Relaxed structures from a DFT study of the etch step (*N)2(*NH)SiCl + HCl(g) + H2O(g) → (*N)(*NH)SiCl2 + *NH + H2O(g) (HCl breaking the Si-N back bond (to *N), with H2O as the proton's relay) on β-Si3N4(0001) with 6.0 Cl and 6.0 NH per nm²

They can include metastable forms, forms that only their symmetry keeps from distorting, and reference structures, such as a clean host or a free molecule. Many lattices were held, and may come from another functional. Learned potentials proposed many of the starting structures, and made any amorphous part.

A slab (10 Cl, 28 H, 60 N and 45 Si atoms), relaxed in r2SCAN+rVV10 with the first 60 atoms held:
143
Lattice="13.1581 0 0 -6.5791 11.3953 0 0 0 27.5" pbc="T T F"
H 10.907 0.976 6
H 6.859 1.361 6
H 1.971 1.461 6
H 4.328 4.775 6
H 0.28 5.159 6
H 8.55 5.26 6
H -2.251 8.573 6
H 6.859 8.958 6
H 1.971 9.058 6
H 4.546 1.866 6.36
H -0.657 2.727 6.36
H 9.268 3.005 6.359
H -2.033 5.664 6.36
H 5.922 6.525 6.36
H 2.69 6.803 6.359
H 4.546 9.463 6.36
H -0.657 10.323 6.36
H -3.89 10.602 6.359
N 8.772 0 7.197
Si 10.487 0.212 7.197
Si 7.731 1.378 7.197
Si 1.52 2.207 7.197
N -0.203 2.392 7.197
N 4.609 2.426 7.197
N 8.752 2.779 7.197
N 2.193 3.798 7.197
Si 3.908 4.011 7.197
Si 1.152 5.177 7.197
Si 8.099 6.006 7.197
N -1.97 6.225 7.197
N 6.376 6.19 7.197
N 2.173 6.577 7.197
N -4.386 7.597 7.197
Si -2.672 7.809 7.197
Si 7.731 8.975 7.197
Si 1.52 9.804 7.197
N -0.203 9.989 7.197
N 4.609 10.023 7.197
N -4.406 10.375 7.197
N 4.386 0 8.649
N 10.985 1.02 8.649
N 1.97 1.372 8.649
N 6.782 1.406 8.649
Si 5.059 1.591 8.649
Si -1.152 2.42 8.649
Si 9.251 3.586 8.649
N -2.193 3.798 8.649
N 4.406 4.818 8.649
N 0.203 5.205 8.649
N 8.549 5.171 8.649
Si -1.52 5.39 8.649
Si 5.427 6.218 8.649
Si 2.672 7.384 8.649
N 4.386 7.597 8.649
N -2.173 8.617 8.649
N 1.97 8.969 8.649
N 6.782 9.003 8.649
Si 5.059 9.188 8.649
Si -1.152 10.017 8.649
Si -3.908 11.183 8.649
N 8.775 0.016 10.114
Si 10.495 0.221 10.108
Si 7.727 1.395 10.103
Si 1.509 2.206 10.098
N -0.218 2.413 10.121
N 4.599 2.421 10.088
N 8.766 2.788 10.101
N 2.179 3.801 10.146
Si 3.894 4.006 10.108
Si 1.151 5.191 10.114
Si 8.082 5.984 10.105
N 6.352 6.148 10.107
N -1.964 6.214 10.093
N 2.177 6.591 10.088
N 8.764 7.569 10.108
Si -2.68 7.798 10.092
Si 7.746 8.961 10.087
Si 1.515 9.82 10.09
N -0.211 9.986 10.095
N 4.621 10.03 10.091
N -4.35 10.317 10.065
N 1.948 1.277 11.446
N 6.76 1.42 11.549
Si 2.713 7.43 11.506
N -2.196 8.614 11.547
N 1.988 8.99 11.533
N 6.795 9 11.538
Si 5.087 9.192 11.537
Si -3.887 11.146 11.522
N 10.993 1.028 11.585
Si 5.033 1.602 11.557
Si -1.122 2.419 11.606
Si 9.265 3.587 11.565
N 4.318 4.819 11.586
N 8.558 5.162 11.556
N 0.208 5.252 11.588
Si -1.522 5.394 11.557
Si 5.397 6.185 11.564
N 4.417 7.608 11.593
Si -1.16 10 11.551
N -2.183 11.388 11.639
N -2.17 3.794 11.661
H 1.204 1.29 12.141
N 4.466 2.487 12.895
N 8.741 2.705 12.924
N 6.422 6.176 12.919
N -2.085 6.257 12.903
N 2.28 6.563 12.876
N -0.156 9.95 12.922
N 4.559 10.059 12.906
N -4.439 10.314 12.902
Si 10.417 0.185 12.985
Si 7.71 1.365 12.986
Si 3.765 4.015 13.037
Si 1.128 5.367 13.046
Si 8.101 6.012 12.99
Si -2.724 7.816 12.985
Si 7.724 8.956 12.988
Si 1.52 9.804 12.982
N 2.15 11.388 13.032
N -0.174 2.277 13.078
N 8.745 7.593 13.063
N 2.035 3.923 13.366
H -0.848 1.864 13.734
H 4.33 1.892 13.705
H 2.737 6.845 13.735
H 9.172 2.984 13.798
H -2.138 5.709 13.754
H 5.96 6.382 13.797
H 4.554 9.518 13.763
H -0.613 10.212 13.787
H -3.953 10.57 13.751
Si 1.121 2.705 14.121
Cl 0.138 5.918 14.749
Cl 6.669 1.375 14.759
Cl 4.433 4.858 14.816
Cl 8.597 5.137 14.797
Cl -2.225 8.698 14.788
Cl 2.059 8.962 14.788
Cl 6.705 8.971 14.784
Cl 10.848 0.966 14.861
Cl 2.386 1.238 14.855
Cl 0.216 3.066 15.934

A slab (10 Cl, 28 H, 60 N and 45 Si atoms), relaxed in r2SCAN+rVV10 with the first 60 atoms held:
143
Lattice="13.1581 0 0 -6.5791 11.3953 0 0 0 27.5" pbc="T T F"
H 10.907 0.976 6
H 6.859 1.361 6
H 1.971 1.461 6
H 4.328 4.775 6
H 0.28 5.159 6
H 8.55 5.26 6
H -2.251 8.573 6
H 6.859 8.958 6
H 1.971 9.058 6
H 4.546 1.866 6.36
H -0.657 2.727 6.36
H 9.269 3.005 6.359
H -2.033 5.664 6.36
H 5.922 6.525 6.36
H 2.689 6.803 6.359
H 4.546 9.463 6.36
H -0.657 10.323 6.36
H -3.89 10.602 6.359
N 8.772 0 7.197
Si 10.487 0.212 7.197
Si 7.731 1.379 7.197
Si 1.52 2.207 7.197
N -0.203 2.392 7.197
N 4.609 2.426 7.197
N 8.752 2.779 7.197
N 2.193 3.798 7.197
Si 3.908 4.011 7.197
Si 1.152 5.177 7.197
Si 8.099 6.006 7.197
N -1.97 6.225 7.197
N 6.376 6.191 7.197
N 2.173 6.577 7.197
N -4.386 7.597 7.197
Si -2.672 7.809 7.197
Si 7.731 8.975 7.197
Si 1.52 9.804 7.197
N -0.203 9.989 7.197
N 4.609 10.023 7.197
N -4.406 10.375 7.197
N 4.386 0 8.649
N 10.985 1.02 8.649
N 1.97 1.372 8.649
N 6.783 1.406 8.649
Si 5.059 1.591 8.649
Si -1.152 2.42 8.649
Si 9.251 3.586 8.649
N -2.193 3.799 8.649
N 4.406 4.818 8.649
N 0.203 5.205 8.649
N 8.549 5.171 8.649
Si -1.52 5.389 8.649
Si 5.427 6.218 8.649
Si 2.672 7.384 8.649
N 4.386 7.597 8.649
N -2.173 8.617 8.649
N 1.97 8.969 8.649
N 6.782 9.003 8.649
Si 5.059 9.188 8.649
Si -1.152 10.017 8.649
Si -3.908 11.183 8.649
Si 10.51 0.209 10.111
Si 7.748 1.364 10.083
Si 1.5 2.18 10.148
N -0.218 2.393 10.099
N 4.611 2.424 10.082
N 8.748 2.777 10.08
Si 3.901 4.003 10.093
Si 1.157 5.181 10.093
Si 8.089 6.013 10.093
N -1.972 6.22 10.084
N 6.36 6.189 10.095
N 2.188 6.574 10.087
N 8.767 7.603 10.106
Si -2.673 7.806 10.095
Si 7.731 8.988 10.103
Si 1.518 9.801 10.098
N -0.209 9.987 10.092
N 4.634 10.017 10.108
N -4.399 10.386 10.099
N 2.214 11.386 10.1
N 2.185 3.781 10.185
N 6.791 1.351 11.514
Si 5.091 1.585 11.519
Si 9.217 3.59 11.534
N 4.355 4.849 11.535
N 0.189 5.209 11.519
N 8.547 5.174 11.532
Si -1.536 5.387 11.538
N -2.168 8.606 11.543
N 1.969 8.956 11.545
N 4.395 0.009 11.628
N 10.999 1.036 11.574
N 1.92 1.331 11.632
Si -1.168 2.463 11.555
N 10.924 3.812 11.608
Si 5.416 6.224 11.551
Si 2.669 7.379 11.553
N 6.792 9.002 11.57
Si 5.07 9.201 11.585
Si -1.157 10.007 11.552
Si -3.892 11.165 11.572
N 4.385 7.606 11.664
N 4.701 2.534 12.862
N -0.139 2.729 12.892
N 8.663 2.731 12.889
N 6.433 6.157 12.91
N -1.993 6.265 12.916
N 2.137 6.459 12.89
N -0.153 9.972 12.923
N 4.536 10.085 12.946
N -4.288 10.199 12.915
Si 10.435 0.243 13.008
Si 7.711 1.341 12.971
Si 3.956 4.019 12.974
Si 1.081 5.133 12.975
Si 8.112 5.989 12.984
N 8.785 7.55 13.048
Si -2.687 7.808 12.988
Si 7.765 8.914 12.999
Si 1.526 9.806 12.98
N 2.168 11.381 13.02
Si 1.377 1.912 13.196
N 2.191 3.74 13.285
H 4.614 1.983 13.711
H -0.71 2.75 13.736
H 9.118 2.992 13.755
H -2.072 5.711 13.761
H 6 6.505 13.757
H 2.584 6.721 13.762
H 4.529 9.547 13.805
H -0.609 10.243 13.787
H -3.891 10.525 13.791
Cl 0.309 0.382 14.234
H 2.216 3.78 14.314
Cl 6.71 1.319 14.775
Cl 10.655 1.289 14.792
Cl 4.423 4.917 14.779
Cl 8.626 5.113 14.784
Cl 0.166 5.248 14.826
Cl -2.17 8.635 14.809
Cl 6.697 8.737 14.769
Cl 2.045 8.913 14.771
Cl 2.839 1.527 14.882
